Simulation summary

Calculations on Al on Si's site next to B on Si's site in α-quartz SiO2 (P3221) (charge -1, spin 1/2, about C1 symmetry, nucleus: O with 1 B at 1.53 Å and 1 Al at 1.84 Å, with the most spin) with DD-PBE0 on HSE06 geometries (remark: HSE06, which gave the structure, may spread the hole too far) yield an isotropic part of the ¹⁷O hyperfine tensor of -67.4 MHz, a ¹⁷O anisotropic HFCC A_aniso (A∥ = A_iso + 2A_aniso) of -136 MHz, a ¹⁷O quadrupole coupling constant of -14.9 MHz and an atomic spin population (Voronoi partitioning) of 0.912 electrons.

Calculations on the point defect Ru(Hf) in m-HfO₂ (charge +2, spin 1, about C1 symmetry, nucleus: O with 1 Ru at 1.85 Å and 2 Hf at 2.25 to 2.26 Å, 1.85 Å from the atom with the most spin) with HSE yield an isotropic part of the ¹⁷O hyperfine tensor of -10.4 MHz, a ¹⁷O anisotropic HFCC A_aniso (A∥ = A_iso + 2A_aniso) of -11.8 MHz, a ¹⁷O quadrupole coupling constant of -5.76 MHz, a quadrupolar asymmetry parameter η_Q of 0.20, an atomic spin population (Voronoi partitioning) of 0.192 electrons and a spin-up minus spin-down s occupation in the atom's PAW sphere of 0.004 electrons.